Computed values

A surface Ru atom (bonded to 9 Ru, and to 2 C of the adsorbate; 0.1 Å above the adsorbate-free surface's top heavy atom) beside intact adsorbed C2H4 on pristine ruthenium (0001) substrate (θ = 0.99 nm⁻²) was studied in RPBE ΔSCF on r2SCAN+rVV10 geometries, where its Fermi-referenced Ru 3d5/2 XPS binding energy calibrated to a single measured peak equals 279.88 eV and its Ru 3d5/2 CLS relative to the substrate component equals -0.12 eV.